First-principles data

Task: estimate the GGA-PBEsol result for the band of the twist of CH2 bonded to two C (the higher in wavenumber of 2 such; one mode per cell) at the reacting site after the step O-H* + SiMe3(NC4H8) → O-SiMe2(NC4H8)* + CH4 on low-cristobalite SiO₂(101) (single-silanol coverage: 4.9 nm⁻²) (1.6 nm² supercell) (remark: not checked against measurements; the product may have lower forms; rough, from few k-points).
Answer: infrared intensity (per cell, summed over both in-plane directions) 9.3 km/mol

Q: What does r²SCAN give for a Pb-on-Ga substitution in wurtzite gallium nitride [P6₃mc, No. 186] (net charge -1 e)?
A: The distance from Pb to N (the 3 nearest N) is 2.30 Å, the stretching force constant between Pb and N (the 3 nearest N) is 7.1 eV/Å², the distance from Pb to N (the 4th nearest N) is 2.54 Å and the stretching force constant between Pb and N (the 4th nearest N) is 2.8 eV/Å².

Q: What does RPBE//rev-vdW-DF2 give for MoCl4 adsorbed on Mo(110) precovered with 14.3 Al per nm² (1.12 nm² cell) (remark: the same calculation in rev-vdW-DF2 missed its lab check on clean surfaces; it may split as it lands; an adsorbed state may be short-lived)?
A: The change in adsorption energy from the clean surface (positive if weaker) is 1.63 eV.

Q: What does r²SCAN-D4/SMD//B3LYP-D4 with no outer waters give for the aqueous conversion of [Sc(C6H6O7)(H2O)4]⁺ (distorted pentagonal bipyramidal, singlet, ligand bound by 1 alcohol OH and 2 carboxyl O, protonated at carboxyl O and coordinated alcohol O) to [Sc(C6H6O7)(H2O)5]⁺ (capped trigonal prismatic, singlet, ligand bound by 2 carboxyl O, protonated at alcohol O and carboxyl O) (balanced by liquid water; ligand, in any protonation state: citrate) (remark: not checked against measurements)?
A: The standard Gibbs energy change at 25 °C is 22.3 kJ/mol.